Simulation summary

According to rev-vdW-DF2, CHCCHCHC adsorbed on Al/Cu-terminated η2-CuAl(001) (axes b < c < a) has a net Bader charge on the adsorbate of -2.89 e, a work function change on adsorption (one adsorbate per 1.23 nm²) of 0.18 eV and a highest harmonic wavenumber of the adsorbate of 3022 cm-1.
At the r²SCAN on HSE06 geometries level, silicon-site phosphorus in zircon (ZrSiO4) (charge -2, spin 1/2, about C1 symmetry, nucleus: O with 1 Si at 1.66 Å and 2 Zr at 2.08 to 2.31 Å, 2.87 Å from the atom with the most spin) (remark: this charge is never the stable one) shows a net spin on the atom (in its Voronoi cell) of 0.015 electrons.
According to r²SCAN molecular dynamics, a struck O lattice atom in HfO2 (baddeleyite structure, monoclinic angle β = 99°, a < b < c, 0 K, cell size 192 atoms, knock-on atom 3-coordinated by hafnium, initial momentum tilted about 3° from [010] and 40° from one of its outward bond vectors, recoil axis offset 1.2 Å from the oxygen atom 2.5 Å ahead) (remark: this method missed its lab check in oxides; from the kinematics of one head-on collision with a free atom) has a minimum Xe ion energy to give the threshold recoil (for any lasting damage) of 55.8 eV and a minimum electron energy to give the threshold recoil (for any lasting damage) of 139 keV.
At the LAK on r²SCAN geometries level, a Ga atom (bonded to 5 O; to 4 O without the defect; 3.12 Å from the defect) at an O vacancy (charge +2; the missing O was bonded to 3 Ga; nearest metals Ga at 1.6 Å, Ga at 2.4 Å, Ga at 3.1 Å, In at 3.3 Å and Ga at 3.6 Å) in In-Ga-O in the amorphous phase (In:Ga at. ratio 1:5) (remark: such values missed their lab check; a learned potential made the glass; includes a lasting rearrangement of the glass) shows a quadrupole coupling C_Q of ⁷¹Ga of -25.3 MHz.
At the rev-vdW-DF2 level, the surface reaction Ta(CH3)3Cl2_ad → Ta(CH2)(CH3)2Cl2_ad + H_ad on Al-terminated Al3Ta(110) in the presence of 7.2 coadsorbed Cl per nm² (lateral cell area: 1.4 nm²) (remark: this method missed its lab check on clean surfaces' barriers; the layer has a lower arrangement that the search missed; the surface itself rearranges; counts from the reactant's rearranged layer; may include a further rebuilding of the surface; a lower path may have been missed) shows an energy of the transition state relative to the gas-phase reactant of 0.91 eV.
According to r²SCAN+rVV10, a 5-atom Zn cluster on Al(111) (lowest flat-lying form) has a shortest Zn-Zn distance within the cluster of 2.55 Å, a shortest distance to a surface Al atom of 2.59 Å, a net Hirshfeld spin moment on the cluster of 0.0 μB and an adhesion energy against the free cluster frozen in this shape (positive if bound) of 5.90 eV.
According to PBEsol on HSE06 geometries, Be on Al's site next to Sc on Al's site in wurtzite AlN (P63mc) (charge +1, spin 1, about C1 symmetry, nucleus: Sc with 4 N at 2.02 to 2.14 Å, part of the defect, 3.77 Å from the atom with the most spin) (remark: not a gapped ground state in this method) has a net spin on the atom (in its Voronoi cell) of 0.047 electrons.
According to HSE06+rVV10 on r²SCAN+rVV10 geometries, one Fe atom on free-standing monolayer 1H-WSe2 with O in place of one Se of the upper face (where it lands from above, in a periodic sheet of 81 atoms) has a highest filled level relative to the vacuum (on the atom's side) of -4.22 eV and a lowest empty level relative to the vacuum (on the atom's side) of -3.57 eV.
According to r2SCAN meta-GGA, an O atom (bonded to 1 In and 2 Ga; to 2 In and 2 Ga without the defect; 2.84 Å from the defect) at interstitial H (charge -1; as a hydroxyl; nearest metals Ga at 2.4 Å, Ga at 2.5 Å, In at 2.5 Å, Ga at 3.3 Å and Ga at 3.5 Å) in amorphous In-Ga-Zn oxide (In:Ga:Zn = 1:4:1) (remark: not checked against measurements; a learned potential made the glass; the structure isn't a minimum in HSE06; metals trap two of the electrons, and in HSE06 such forms are almost never as stable as charge +1; includes a lasting rearrangement of the glass; without the cell's charged background, about 0.2 eV higher per unit of positive charge; with the core hole its sign may differ) has an initial-state O 1s binding-energy shift (relative to its element's mean in the defect-free film) of -0.10 eV and an initial-state O 1s binding-energy shift (relative to the same atom without the defect) of -0.40 eV.
According to HSE06 on r²SCAN+rVV10 geometries, polar Pca2₁ ZrO2 with cation-site fractions of 3.12% Ba and 3.12% Mo (stress-free, single Zr30BaMoO64 special quasirandom structure, collective polarization reversal through the Pbcm intermediate with oxygen crossing the cation planes) (remark: not checked against measurements) has a switching barrier of 146.6 meV per formula unit.
According to PBEsol on HSE06 geometries, a substitutional nitrogen dopant paired with a substitutional sulfur dopant in diamond cubic Si (Fd-3m) (charge 0, spin 1/2, about C3v symmetry, nucleus: Si with 4 Si at 2.35 to 2.36 Å, 3.84 Å from the atom with the most spin, mean of 3 alike) (remark: the cell is far too small for this state; sensitive to the k-mesh; the isotropic part lacks core polarization) has an isotropic ²⁹Si hyperfine coupling a of -11.6 MHz and an axial ²⁹Si hyperfine coupling b (A∥ = a + 2b) of -0.35 MHz.
According to RPBE + transition-state theory with a kT/h prefactor, a near-interface Si dangling bond with three O back-bonds at SiO2/Si-strained Si0.75Ge0.25(110) (4.3 Å into the amorphous SiO2 from interface 2, total charge 0, reaction: Si-H → bare Si + H on a nearby anion) (remark: one path at one site in one model; the same calculation in HSE06 missed its lab check) has a log10 of the zero-point-corrected forward rate per second (at 125 °C) of -29.8 and a log10 of the zero-point-corrected forward rate per second (at 400 °C) of -12.1.
According to HSE06 hybrid DFT, zinc-site erbium in zinc blende ZnS (F-43m) has a distance from the Er atom to its nearest neighbour, S (charge +1) of 2.55 Å and a displacement of the Er atom from the lattice site (charge +1) of 0.10 Å.
According to rev-vdW-DF2, an ordered monolayer of the alcohol C18H38O (R-OH → RO* + ½ H2, R = octadecyl) on uncoated RuAl(110) substrate (remark: not checked against measurements; r2SCAN+rVV10's magnetism here may be an artefact; a small difference, which magnifies errors) has a reaction energy per added molecule (on going from 3.19 to 3.99 per nm², negative if favourable) of -2.9 eV and a reaction energy per added molecule (on going from 3.99 to 5.32 per nm², negative if favourable) of -2.3 eV.
According to HSE06 on r²SCAN geometries, cubic BN (F-43m) with Ge on 6.25% of the N sites (5.3×10²¹ cm⁻³) (periodic array of neutral dopants, at the undoped r2SCAN lattice, site symmetry -43m, no spin-orbit coupling) (remark: not checked against measurements; another form is close in energy, and other methods may prefer it; its carriers are neither clearly free nor bound; the valence band edge is ill-defined) has a calculated mean energy of the minority-spin Ge p level in the gap (above the valence band edge) of 2.10 eV, a calculated bottom of the minority-spin Ge p level in the gap (above the valence band edge) of 1.89 eV, a calculated top of the minority-spin Ge p level in the gap (above the valence band edge) of 2.35 eV, a filling of the minority-spin Ge p level in the gap of 83 % and a share on Ge of the minority-spin Ge p level in the gap of 36 %.
According to rev-vdW-DF2, the band of the Si-O stretch of O bonded to Hf and Si (the lower in wavenumber of 2 such; 3 modes per cell) at the reacting site after the step O-H* + (O)2Hf(NEtMe)2* → (O)3Hf(NEtMe)* + HNEtMe (earlier: Hf(NEtMe)4 binds at O-H and loses NEtMe as HNEtMe, then the grafted group loses NEtMe as HNEtMe to another O-H) on amorphous SiO2 with 4.1 OH/nm² (A_cell = 1.5 nm²) (remark: one small patch, and a learned potential made the glass; the product may have lower forms) has a mean length of the stretching bonds of 1.620 Å.
At the HSE06 on r²SCAN+rVV10 geometries level, HfO2:Sr (Pca2₁, 6.25% cation-site substitution, 3.12% of O sites vacant for charge balance) (coherent with the (001) plane of the polar phase at +2% biaxial strain, in its own most stable orientation, one SQS supercell (Hf30Sr2O62)) (remark: not checked against measurements) shows an energy relative to the polar Pca21 film of -12.6 meV per formula unit.
At the HSE06 hybrid DFT level, zirconium-site germanium paired with a fluorine interstitial in monoclinic ZrO2 (P21/c) (charge 0, spin 1/2, about C1 symmetry, nucleus: O with 1 O at 2.07 Å and 3 Zr at 2.10 to 2.16 Å, 2.07 Å from the atom with the most spin) (remark: a lower, rearranged state exists) shows a principal ¹⁷O hyperfine value (smallest in size) of 7.17 MHz, a principal ¹⁷O hyperfine value (middle in size) of 7.59 MHz, a principal ¹⁷O hyperfine value (largest in size) of -174 MHz and a core-polarization part of the isotropic ¹⁷O hyperfine coupling of 52.6 MHz.
According to HSE06 hybrid DFT, aluminum-site rhodium in α-Al2O3 (charge -1, spin 1/2, about C1 symmetry, nucleus: Al with 6 O at 1.82 to 2.03 Å, 2.76 Å from the atom with the most spin) (remark: the isotropic part lacks core polarization) has a principal ²⁷Al hyperfine value (smallest in size) of -3.09 MHz, a principal ²⁷Al hyperfine value (middle in size) of -5.16 MHz and a principal ²⁷Al hyperfine value (largest in size) of -5.40 MHz.
At the r²SCAN+rVV10//rev-vdW-DF2 level, the dissociation of adsorbed CH2CH into adsorbed CH2C and H on the Hf/N-terminated HfN(100) surface (remark: not checked against measurements) shows a reaction energy (each species adsorbed separately) of 0.43 eV.
At the r2SCAN meta-GGA level, Cl on C's site next to P on Si's site in 4H-SiC (P63mc) (4H polytype, charge 0, Cs symmetry, local vibrational mode: the 2nd highest of 3, mostly of atoms other than the defect's P, in a phonon gap) shows a share of the mode's kinetic energy (on a C 1.81 Å from the defect's P, the 3rd highest in share of 3 such) of 0.03.
According to r²SCAN+rVV10, ZrO2 (Pca2₁) doped with Sn at 6.25% of the cation sublattice ((001)-oriented film at -2% biaxial strain, single Zr30Sn2O64 special quasirandom structure) (remark: not checked against measurements) has a calculated band gap (counting any defect levels) of 4.31 eV.
At the RPBE//rev-vdW-DF2 level, SiH2Cl2* dissociating to SiHCl2* + H* on Co/Si-terminated CoSi(100) at 3.2 Me-amd/nm² (1.56 nm² cell, Me-amd: N,N'-dimethylacetamidinate) (remark: the layer rearranges into a lower form than its reference; the layer has a lower arrangement that the search missed; only an estimate, as no saddle converged) shows a reverse activation barrier from the separately adsorbed products of 0.49 eV.
At the r2SCAN meta-GGA level, polar orthorhombic (Pca21) Hf0.5Zr0.5O2 with Al on 6.25% of the cation sites and Ta on 6.25% of the cation sites ((001) film at -2% biaxial strain, one quasi-random Hf14Zr14Al2Ta2O64 cell, uniform polarization reversal with oxygen crossing the cation planes, through Pbcm) (remark: not checked against measurements) shows a switching barrier of 137.9 meV per formula unit, an energy of the reversed state relative to the start, with the dopants left in place of 2.6 meV per formula unit and a spontaneous polarization (half the charge switched along c) of 71.8 μC/cm².